First-principles data

- rhombohedral PbSnSeTe (space group R3m, No. 160): DFT-PBEsol formation enthalpy -0.41 eV atom⁻¹
- Li4HfPtO6 (space group C2): DFT-HSE06 formation enthalpy -2.17 eV atom⁻¹
- trigonal VTaP$_2$ (space group P$\bar{3}$m1, No. 164): RPA@r2SCAN formation enthalpy -0.87 eV atom⁻¹
- hexagonal Rh$_3$Al$_5$ (space group P$\bar{6}$m2, No. 187): BEEF-vdW formation enthalpy -0.59 eV atom⁻¹
- tetragonal BaPtIn$_5$ (space group P4/mmm, No. 123): DFT-r2SCAN formation enthalpy -0.48 eV atom⁻¹
- trigonal GaAlAsSb (space group P3m1, No. 156): DFT-PBEsol formation enthalpy -0.22 eV atom⁻¹
- Zr3NbN4 (space group Pm-3m): DFT (LDA) formation enthalpy -2.00 eV atom⁻¹
- monoclinic LaAgSe$_2$ (space group P2/m, No. 10): DFT-r2SCAN formation enthalpy -1.49 eV atom⁻¹
- tetragonal Ca$_2$Sn$_2$GeP (space group P4mm, No. 99): DFT-r2SCAN formation enthalpy -0.59 eV atom⁻¹
- cubic Ti$_6$PdSn (space group Pm$\bar{3}$, No. 200): DFT-PBEsol formation enthalpy -0.36 eV atom⁻¹
- trigonal Ta$_2$Nb$_2$CN (space group P3m1, No. 156): DFT-HSE06 formation enthalpy -0.84 eV atom⁻¹
- InAl4PAs4 (space group R3m): MS2 formation enthalpy -0.53 eV atom⁻¹
- tetragonal Pb$_2$Hg$_3$Te$_5$ (space group I$\bar{4}$m2, No. 119): SCAN (remark: doubtful: it includes the strain energy of another functional's geometry) formation enthalpy -0.13 eV atom⁻¹
- ZrCuAl (space group P-6m2): DFT-PBEsol formation enthalpy -0.40 eV atom⁻¹
- orthorhombic MoGeSi (space group Fdd2, No. 43): DFT-HSE06 formation enthalpy -0.23 eV atom⁻¹
- tetragonal LiBaSeH (space group P4/nmm, No. 129): DFT-r2SCAN formation enthalpy -1.27 eV atom⁻¹
- tetragonal Hf$_4$RhZn (space group P4/mmm, No. 123): TM formation enthalpy -0.41 eV atom⁻¹
- tetragonal TiSi$_3$O$_8$ (space group P$\bar{4}$, No. 81): SevenNet-l3i5+D3(BJ) (machine-learned potential) formation enthalpy -2.81 eV atom⁻¹
- BaAg2SiS2Te2 (space group C2): PET-MAD-S 1.6 (machine-learned potential) formation enthalpy -0.85 eV atom⁻¹
- monoclinic Mg$_2$SnSiO$_6$ (space group C2/m, No. 12): AM05 (remark: doubtful: it includes the strain energy of another functional's geometry) formation enthalpy -2.23 eV atom⁻¹
- D019 Ti3Sn (space group P63/mmc): MACE-MPA-0 (machine-learned potential) formation enthalpy -0.31 eV atom⁻¹
- orthorhombic Zn$_2$In (space group Pmmn, No. 59): DFT-HSE06 (remark: doubtful: it includes the strain energy of another functional's geometry) formation enthalpy 0.14 eV atom⁻¹
- monoclinic Cu$_2$ZnSiSeSTe$_2$ (space group Cm, No. 8): DFT (LDA) (remark: doubtful: it includes the strain energy of another functional's geometry) formation enthalpy -0.28 eV atom⁻¹
- orthorhombic AgCu$_2$Al (space group Pmm2, No. 25): DFT-r2SCAN formation enthalpy -0.06 eV atom⁻¹
- Sr3PbO4 (space group Amm2): DFT (LDA) formation enthalpy -2.87 eV atom⁻¹
- cubic VCr$_3$ (space group Fm$\bar{3}$m, No. 225): DFT-HSE06 (remark: doubtful: it includes the strain energy of another functional's geometry) formation enthalpy 0.73 eV atom⁻¹
- monoclinic La$_4$TeSe$_3$At$_4$ (space group Cm, No. 8): PET-MAD-S 1.6+D3(BJ) (machine-learned potential) formation enthalpy -1.92 eV atom⁻¹
- rhombohedral Ba$_2$Rh$_2$Ga (space group R$\bar{3}$m, No. 166): DFT-HSE06 formation enthalpy -0.58 eV atom⁻¹
- rhombohedral ScCoH$_6$ (space group R$\bar{3}$m, No. 166): DFT-r2SCAN formation enthalpy -0.26 eV atom⁻¹
- tetragonal Hf$_2$V$_2$CN$_3$ (space group P4/mmm, No. 123): SevenNet-0 (machine-learned potential) formation enthalpy -1.18 eV atom⁻¹
- tetragonal ordered Ba$_{0.8}$Sr$_{0.2}$Te (space group I4/mmm, No. 139): DFT-HSE06 formation enthalpy -2.02 eV atom⁻¹
- orthorhombic Nb$_4$CN$_3$ (space group Cmm2, No. 35): PET-OMat-S (machine-learned potential) formation enthalpy -0.95 eV atom⁻¹